Computed values

[PBEsol on r2SCAN+rVV10 geometries] free-standing wurtzite (P6_3mc) ZnO(10-10) slab with 6 cation layers, 2×1 cell, with 1 H2O taken up on each face per 34 Å² cell (remark: not checked against measurements): energy relative to bulk wurtzite (P63mc) and isolated H2O at 0 K = 73.0 meV per cation
[one-shot HSE06 on r2SCAN+rVV10 orbitals and geometries] a free-standing (100) film of 6 cation layers cut from body-centred tetragonal (P42/mnm) GaN, indexed on a 5.5 × 5.5 × 3.2 Å cell, 2×1 cell, with 2 H2O taken up on each face per 35 Å² cell (remark: not checked against measurements): energy relative to bulk wurtzite (P63mc) and isolated H2O at 0 K = 23.1 meV per cation, energy of the crystal that it was cut from relative to the bulk wurtzite (P63mc) phase = 104.0 meV per cation